DFT results

- CrRu3 in P63/mmc, no. 194: MS0 calculated VBM–CBM gap 0.00 eV
- U3O8 in Cmcm, Er substituting for U (site 1 of 3), 1 in 12: DFT-PBEsol energy of substitution 0.05 eV
- ZrPdSn in P63/mmc, no. 194, neutral Sn vacancy, 36-site supercell: DFT-HSE06 near-Fermi-level density of states (DOS, window half-width ≈ 0.4 eV) 0.381 states/eV per atom
- Na2AgTlF6 in R3, neutral Na vacancy (site 2 of 2), 30-atom cell, from the pure elements: MACE-MPA-0 (machine-learned potential) defect formation energy 4.34 eV
- ZrTi2Nb6 (110) in C2/m, no. 12, film thickness 8.3 Å: DFT-r2SCAN work function Φ 3.74 eV
- W2MoSiC4 in P3m1, no. 156, neutral Si-on-Mo antisite defect, relative to the pure elements, supercell of 32 atoms: DFT (LDA) (remark: doubtful: it includes the strain energy of another functional's geometry) defect formation energy -0.27 eV
- Nb6CoRh in Pm-3, no. 200: DFT-HSE06 average volume per atom 16.4 Å3/atom
- Hf2VC3 in P-3m1: DFT-PBEsol near-Fermi-level density of states (DOS, window half-width ≈ 0.2 eV) 0.389 states/eV per atom, Voigt–Reuss–Hill shear modulus 194.7 GPa, aggregate Young's modulus Y (VRH) 471.1 GPa, elastic tensor component C11 518.6 GPa, elastic tensor component C12 137.6 GPa, elastic tensor component C13 153.9 GPa
- iron (111) in Fm-3m, no. 225, film thickness 9.8 Å: rMS-RPBEl near-Fermi-level density of states (DOS, window half-width ≈ 0.2 eV) 1.099 states/eV per atom, spin polarization around the Fermi energy -70.23 %
- Ti3V (110) in Cmcm, no. 63, film thickness 10.8 Å: DFT (LDA) near-Fermi-level density of states (DOS, window half-width ≈ 0.2 eV) 1.461 states/eV per atom
- NaMoO3F in P21/m, no. 11: HSE06@PBE calculated minimum direct band gap 5.118 eV
- indium disilicate in Fd-3m, no. 227, Cr substitutional on Si, substituted fraction x = 1/8: TASK total spin magnetic moment of the cell 2 Bohr magnetons, max. atomic spin moment m_s 2.152 Bohr magnetons